Compound	Space group	System	Functional	Result
orthorhombic Mg3 S1 Se1 Te1	Imm2, #44	As atom occupying a S lattice site (As_S), substituted fraction x = 1/5	r²SCANh	computed widest gap near the Fermi level 1.701 eV; computed gap between filled and empty levels 1.260 eV; net spin moment of the cell 1 μB; largest spin moment on one atom 0.346 μB
TiPtSi2	Pmn21	-	SevenNet-l3i5 (machine-learned potential)	shear modulus (Hill average) 48.01 GPa; Young's modulus (Hill average) 130.3 GPa